Computed values

InGa6P6Sb (space group R3m)
functional: DFT (PBEsol)
formation enthalpy: -0.3 eV atom⁻¹

Ti4InPbN2 (titanium indium lead nitride) (space group P-6m2), lattice fixed to that of Ti4InGeN2
functional: DFT (r2SCAN)
⟨d_NN⟩: 2.270 Å
average of the 12 shortest interatomic distances from the Pb site: 2.967 Å

TiTaCo4Ni2 (space group Pmm2)
functional: DFT (LDA)
electronic density of states near the Fermi level (within about 0.2 eV): 1.030 states/eV per atom
largest local spin magnetic moment μ_spin: 0.000 Bohr magnetons

HfTi2Ga4 intermetallic (space group Immm), under 4 GPa pressure
functional: HISS
calculated band gap: 0.0 eV

Sn5Se6 (tin selenide) (space group R-3m)
functional: r2SCAN+rVV10
crystal density: 6.061 g/cm^3
⟨d_NN⟩: 2.836 Å
a-axis length: 4.107 Å
length of lattice vector c: 60.04 Å
mean first-shell distance at the Se site: 2.941 Å

Nb2Ta2SiC2 (space group R3m)
functional: vdW-DF3-opt1
remark: doubtful: it includes the strain energy of another functional's geometry
formation enthalpy: -0.5 eV atom⁻¹

Pb2ScTaO6 (lead scandium tantalum oxide) (space group P4/mmm)
functional: mBJ
calculated band gap: 3.0 eV

CoCu6 intermetallic (space group C2/m)
functional: MACE-MPA-0 (machine-learned potential)
incompressibility: 138 GPa